DFT results

When a Zn atom (neighbours O at 1.89, 1.89, 2.13 and 2.14 Å; nearest metal Zn at 2.73 Å; 3.43 Å from the defect) at an O vacancy (charge +2; the missing O was bonded to 3 Zn; nearest metals Zn at 1.8 Å, Zn at 1.9 Å, Ga at 3.0 Å, Ga at 3.1 Å and Ga at 3.2 Å) in amorphous ternary oxide containing gallium and zinc in a mole ratio of 1 to 2 is calculated with DFT (r2SCAN) (remark: not checked against measurements; a learned potential made the glass; includes a lasting rearrangement of the glass; without the cell's charged background, about 0.2 eV higher per unit of positive charge; with the core hole its sign may differ), the initial-state Zn 1s binding-energy shift (relative to its element's mean in the defect-free film) is 0.38 eV and the initial-state Zn 1s binding-energy shift (relative to the same atom without the defect) is 1.18 eV.
We ran DFT (r2SCAN) on a Zn atom (neighbours O at 1.95, 2.02 and 2.05 Å; H at 1.62 Å; nearest metal Zn at 3.09 Å; 1.62 Å from the defect) at two interstitial H from a split H2 (charge 0; as one H on metal and a hydroxyl; the metals nearest to either H are Zn at 1.6 Å, Zn at 2.4 Å, Zn at 2.5 Å, In at 2.6 Å and In at 2.7 Å) in amorphous ternary oxide containing indium and zinc in a mole ratio of 1 to 5 (remark: not checked against measurements; a learned potential made the glass; includes a lasting rearrangement of the glass; with the core hole its sign may differ) and found that its initial-state Zn 1s binding-energy shift (relative to its element's mean in the defect-free film) is 0.40 eV and its initial-state Zn 1s binding-energy shift (relative to the same atom without the defect) is 0.15 eV.
When a Zn atom (bonded to 3 O; to 4 O without the defect; 2.51 Å from the defect) at interstitial H (charge -1; as a hydroxyl; nearest metals Ga at 2.4 Å, Zn at 2.5 Å, Ga at 2.8 Å, In at 2.8 Å and Zn at 3.0 Å) in amorphous phase of In-Ga-Zn-O with 1:4:1 cation stoichiometry is calculated with DFT (r2SCAN) (remark: not checked against measurements; a learned potential made the glass; metals trap two of the electrons, and in HSE06 such forms are almost never as stable as charge +1; without the cell's charged background, about 0.2 eV higher per unit of positive charge; with the core hole its sign may differ), the initial-state Zn 1s binding-energy shift (relative to its element's mean in the defect-free film) is 0.47 eV and the initial-state Zn 1s binding-energy shift (relative to the same atom without the defect) is 0.19 eV.
We ran DFT (r2SCAN) on a Zn atom (bonded to 4 O; 3.79 Å from the defect) at an O vacancy holding two H (charge 0; as two H on metals; the missing O was bonded to 1 In and 2 Zn; nearest metals Zn at 2.0 Å, In at 2.1 Å, Zn at 2.3 Å, In at 3.4 Å and In at 3.4 Å) in amorphous In-Zn oxide (In:Zn = 2:1) (remark: not checked against measurements; a learned potential made the glass; with the core hole its sign may differ) and found that its initial-state Zn 1s binding-energy shift (relative to its element's mean in the defect-free film) is -0.43 eV and its initial-state Zn 1s binding-energy shift (relative to the same atom without the defect) is -0.18 eV.
When a Zn atom (bonded to 4 O; 3.66 Å from the defect) at an O vacancy holding one H (charge +1; as H on metal; the missing O was bonded to 3 In and 1 Zn; nearest metals In at 2.0 Å, Zn at 2.3 Å, In at 2.4 Å, In at 2.5 Å and Zn at 2.8 Å) in amorphous phase of In-Ga-Zn-O with 2:1:3 cation stoichiometry is calculated with DFT (r2SCAN) (remark: not checked against measurements; a learned potential made the glass; without the cell's charged background, about 0.2 eV higher per unit of positive charge; with the core hole its sign may differ), the initial-state Zn 1s binding-energy shift (relative to its element's mean in the defect-free film) is -0.08 eV and the initial-state Zn 1s binding-energy shift (relative to the same atom without the defect) is 0.01 eV.
When a Zn atom (bonded to 4 O; 3.92 Å from the defect) at interstitial H (charge +1; as a hydroxyl; nearest metals Zn at 2.4 Å, Zn at 2.5 Å, Zn at 2.6 Å, In at 2.7 Å and Zn at 3.0 Å) in amorphous ternary oxide containing indium and zinc in a mole ratio of 1 to 2 is calculated with DFT (r2SCAN) (remark: not checked against measurements; a learned potential made the glass; without the cell's charged background, about 0.2 eV higher per unit of positive charge; with the core hole its sign may differ), the initial-state Zn 1s binding-energy shift (relative to its element's mean in the defect-free film) is 0.16 eV and the initial-state Zn 1s binding-energy shift (relative to the same atom without the defect) is 0.08 eV.
When a Zn atom (bonded to 4 O; 3.09 Å from the defect) at interstitial H (charge -1; as a hydroxyl; nearest metals Zn at 2.3 Å, Zn at 2.4 Å, Zn at 2.6 Å, Ga at 2.6 Å and Zn at 2.6 Å) in amorphous ternary oxide containing gallium and zinc in a mole ratio of 1 to 5 is calculated with DFT (r2SCAN) (remark: not checked against measurements; a learned potential made the glass; metals trap two of the electrons, and in HSE06 such forms are almost never as stable as charge +1; includes a lasting rearrangement of the glass; without the cell's charged background, about 0.2 eV higher per unit of positive charge; with the core hole its sign may differ), the initial-state Zn 1s binding-energy shift (relative to its element's mean in the defect-free film) is -0.10 eV and the initial-state Zn 1s binding-energy shift (relative to the same atom without the defect) is -0.08 eV.
We ran DFT (r2SCAN) on a Zn atom (bonded to 4 O; 3.12 Å from the defect) at an O vacancy holding two H (charge 0; as two H on metals; the missing O was bonded to 1 In and 2 Ga; nearest metals Ga at 2.1 Å, In at 2.1 Å, Ga at 2.4 Å, Ga at 3.2 Å and In at 3.7 Å) in amorphous phase of In-Ga-Zn-O with 3:2:1 cation stoichiometry (remark: not checked against measurements; a learned potential made the glass; with the core hole its sign may differ) and found that its initial-state Zn 1s binding-energy shift (relative to its element's mean in the defect-free film) is -0.48 eV and its initial-state Zn 1s binding-energy shift (relative to the same atom without the defect) is 0.24 eV.
When a Zn atom (bonded to 4 O; 3.93 Å from the defect) at an O vacancy (charge +2; the missing O was bonded to 1 In and 2 Zn; nearest metals Zn at 1.9 Å, Zn at 2.2 Å, Zn at 2.6 Å, In at 3.0 Å and In at 3.4 Å) in amorphous In-Ga-Zn oxide (In:Ga:Zn = 1:1:4) is calculated with DFT (r2SCAN) (remark: not checked against measurements; a learned potential made the glass; without the cell's charged background, about 0.2 eV higher per unit of positive charge; with the core hole its sign may differ), the initial-state Zn 1s binding-energy shift (relative to its element's mean in the defect-free film) is 0.05 eV and the initial-state Zn 1s binding-energy shift (relative to the same atom without the defect) is -0.02 eV.
When a Zn atom (bonded to 4 O; 3.97 Å from the defect) at interstitial H (charge -1; as H on metal; nearest metals Zn at 1.6 Å, Zn at 1.7 Å, Zn at 2.7 Å, In at 2.9 Å and Zn at 3.2 Å) in amorphous ternary oxide containing indium and zinc in a mole ratio of 1 to 3 is calculated with DFT (r2SCAN) (remark: not checked against measurements; a learned potential made the glass; usually not the lowest form at this charge; includes a lasting rearrangement of the glass; without the cell's charged background, about 0.2 eV higher per unit of positive charge; with the core hole its sign may differ), the initial-state Zn 1s binding-energy shift (relative to its element's mean in the defect-free film) is -0.21 eV and the initial-state Zn 1s binding-energy shift (relative to the same atom without the defect) is -0.03 eV.
We ran DFT (r2SCAN) on a Zn atom (bonded to 4 O; 3.69 Å from the defect) at an O vacancy with one H 2.6 Å away (charge -1; as H on metal; the missing O was bonded to 2 In and 2 Zn; the metals nearest to the vacant site are In at 1.6 Å, In at 1.9 Å, Zn at 2.6 Å, Zn at 2.7 Å and Zn at 2.9 Å) in amorphous phase of In-Ga-Zn-O with 5:1:6 cation stoichiometry (remark: not checked against measurements; a learned potential made the glass; it may ionize in a larger cell; metals trap two of the electrons, and in HSE06 such forms are almost never as stable as charge +1; without the cell's charged background, about 0.2 eV higher per unit of positive charge; with the core hole its sign may differ) and found that its initial-state Zn 1s binding-energy shift (relative to its element's mean in the defect-free film) is -0.17 eV and its initial-state Zn 1s binding-energy shift (relative to the same atom without the defect) is -0.26 eV.
When a Zn atom (bonded to 4 O; 3.92 Å from the defect) at an O vacancy with one H 2.4 Å away (charge -1; as H on metal; the missing O was bonded to 1 Ga and 2 Zn; the metals nearest to the vacant site are Ga at 1.4 Å, Zn at 1.6 Å, Zn at 1.7 Å, Ga at 3.3 Å and Ga at 3.4 Å) in amorphous ternary oxide containing gallium and zinc in a mole ratio of 1 to 1 is calculated with DFT (r2SCAN) (remark: not checked against measurements; a learned potential made the glass; metals trap two of the electrons; without the cell's charged background, about 0.2 eV higher per unit of positive charge; with the core hole its sign may differ), the initial-state Zn 1s binding-energy shift (relative to its element's mean in the defect-free film) is 0.12 eV and the initial-state Zn 1s binding-energy shift (relative to the same atom without the defect) is 0.02 eV.
We ran DFT (r2SCAN) on a Zn atom (bonded to 4 O; 3.50 Å from the defect) at an O vacancy holding two H (charge +2; as one H on metal and a hydroxyl; the missing O was bonded to 3 In; nearest metals In at 2.1 Å, In at 2.1 Å, In at 2.2 Å, In at 3.0 Å and In at 3.5 Å) in amorphous phase of In-Ga-Zn-O with 4:1:1 cation stoichiometry (remark: not checked against measurements; a learned potential made the glass; the structure isn't a minimum in HSE06; without the cell's charged background, about 0.2 eV higher per unit of positive charge; with the core hole its sign may differ) and found that its initial-state Zn 1s binding-energy shift (relative to its element's mean in the defect-free film) is 0.14 eV and its initial-state Zn 1s binding-energy shift (relative to the same atom without the defect) is 0.02 eV.
We ran DFT (r2SCAN) on a Zn atom (bonded to 5 O; 2.48 Å from the defect) at interstitial H (charge +1; as a hydroxyl; nearest metals Zn at 2.5 Å, In at 2.7 Å, Zn at 2.7 Å, In at 2.8 Å and Ga at 3.1 Å) in amorphous phase of In-Ga-Zn-O with 2:3:1 cation stoichiometry (remark: not checked against measurements; a learned potential made the glass; includes a lasting rearrangement of the glass; without the cell's charged background, about 0.2 eV higher per unit of positive charge; with the core hole its sign may differ) and found that its initial-state Zn 1s binding-energy shift (relative to its element's mean in the defect-free film) is -0.34 eV and its initial-state Zn 1s binding-energy shift (relative to the same atom without the defect) is 0.01 eV.
When a Zn atom (bonded to 3 O; to 4 O without the defect; 2.00 Å from the defect) at an O vacancy (charge 0; the missing O was bonded to 2 Ga and 1 Zn; nearest metals Ga at 1.5 Å, Ga at 1.7 Å, Zn at 2.0 Å, Zn at 3.5 Å and Ga at 3.6 Å) in amorphous phase of In-Ga-Zn-O with 1:1:2 cation stoichiometry is calculated with DFT (r2SCAN) (remark: not checked against measurements; a learned potential made the glass; with the core hole its sign may differ), the initial-state Zn 1s binding-energy shift (relative to its element's mean in the defect-free film) is 0.85 eV and the initial-state Zn 1s binding-energy shift (relative to the same atom without the defect) is 0.80 eV.
When a Zn atom (neighbours O at 1.94, 1.97, 1.98 and 2.00 Å; nearest metal Ga at 3.00 Å; 2.6 Å from the defect) at interstitial H (charge +1; as a hydroxyl; nearest metals Ga at 2.5 Å, Ga at 2.5 Å, Zn at 2.6 Å, In at 2.7 Å and In at 2.7 Å) in amorphous In-Ga-Zn oxide (In:Ga:Zn = 2:1:2) is calculated with DFT (r2SCAN) (remark: not checked against measurements; a learned potential made the glass; includes a lasting rearrangement of the glass; without the cell's charged background, about 0.2 eV higher per unit of positive charge; with the core hole its sign may differ), the initial-state Zn 1s binding-energy shift (relative to its element's mean in the defect-free film) is -0.12 eV and the initial-state Zn 1s binding-energy shift (relative to the same atom without the defect) is -0.39 eV.